DFT-r2SCAN run on Li5TaO5 (space group C2/m) finished: bulk modulus = 110 GPa
DFT-r2SCAN run on CrMnRhGe (space group F-43m) finished: interband ε2 (0.5 eV) = 25, interband ε2 (0.75 eV) = 16, interband ε2 (1 eV) = 15, interband ε2 (1.25 eV) = 13, interband ε2 (1.5 eV) = 14, interband ε2 (2 eV) = 18
DFT-r2SCAN run on Ni3Sn-type UPt3 finished: net magnetic moment = 0.47 μB/atom
DFT-r2SCAN run on Sr2PtAu3 (space group Pmm2) finished: mean interband ε2 from 800 to 2500 nm = 8.6
DFT-HSE06 run on sinoite (disilicon dinitride oxide) finished: calculated least direct gap = 6.61 eV, calculated band gap with spin-orbit coupling = 6.61 eV
DFT-HSE06 run on BaCa(HPO4)2 (space group P21/c) finished: calculated band gap = 7.32 eV
r2SCAN+rVV10 run on nickel phosphorus triselenide (space group C2/m) finished: electrons per atom (filled shells, Ni 3d) = 8.6, band centre from the valence band top (filled shells, Ni 3d) = -2.25 eV, electrons per atom (filled shells, P 3p) = 3.1, electrons per atom (filled shells, Se 4p) = 4.4, band centre from the valence band top (filled shells, Se 4p) = -3.07 eV
r2SCAN+rVV10 run on Bi5Al3Cl12 (space group R-3c) finished: nearest neighbours (Al–Cl) = 2.14 Å, nearest neighbours (Bi–Bi) = 3.02 Å
DFT-r2SCAN run on SiC (space group P63mc) finished: electron mass (in the ab plane) = 0.35 m_e, electron mass (along c) = 0.70 m_e; vs measured: SiC (4H): electron mass = 0.33 m_e (along c, M-L direction); SiC (4H, P63mc): electron mass = 0.42 m_e (in the basal plane, 300 K, average perpendicular to c)
DFT-r2SCAN run on YRhSi2 (space group Cmcm) finished: nearest neighbours (Rh–Si) = 2.32 Å, nearest neighbours (Y–Si) = 3.12 Å
DFT-r2SCAN run on Ta6Cu8Be15 (space group Fm-3m) finished: interband ε2 (3 eV) = 17, interband ε2 (5 eV) = 7.7
DFT-r2SCAN run on Ca7In10 (space group R-3m) finished: electrons per atom (filled shells, In 5s) = 1.3, band centre from the Fermi level (filled shells, In 5s) = -5.52 eV, electrons per atom (filled shells, In 5p) = 2.6, band centre from the Fermi level (filled shells, In 5p) = -2.55 eV